First-principles data

P vacancy near the pseudomorphic In0.5Ga0.5As/InP(001) interface, distance from interface 1 into InP = 5.2 Å, 4 bonds to In
functional: r2SCAN meta-GGA
remark: one site in one model; one charge is only metastable; the same calculation in HSE06 missed its lab check
thermodynamic charge-state transition energy (+3/+2) from the valence band top of In0.5Ga0.5As: -0.31 eV
thermodynamic charge-state transition energy (+3/+1) from the valence band top of In0.5Ga0.5As: -0.49 eV
thermodynamic charge-state transition energy (+2/+1) from the valence band top of In0.5Ga0.5As: -0.66 eV
thermodynamic charge-state transition energy (+1/0) from the valence band top of In0.5Ga0.5As: 0.41 eV
thermodynamic charge-state transition energy (+1/-1) from the valence band top of In0.5Ga0.5As: 0.34 eV
thermodynamic charge-state transition energy (0/-1) from the valence band top of In0.5Ga0.5As: 0.26 eV